{"compound": "pyrite-type palladium diselenide", "system": "Lu_Pd defect, 1 out of 8", "method": "HSE06 hybrid DFT", "remark": "doubtful: it includes the strain energy of another functional's geometry", "substitution energy [eV]": -2.82}
{"compound": "TaNi6Zn", "space_group": "P4/mmm", "method": "r2SCAN+rVV10", "density of states within about 0.4 eV of the Fermi level [states/eV per atom]": 0.747}
{"compound": "CaZrNi2Sb2", "space_group": "R3m", "system": "(11-20) slab, t_film = 4.3 Å", "method": "r2SCAN meta-GGA", "electron affinity [eV]": 3.03}
{"compound": "Pt2Al", "space_group": "Pnma", "method": "PET-OMat-S (machine-learned potential)", "volume [Å³ per atom]": 14.9}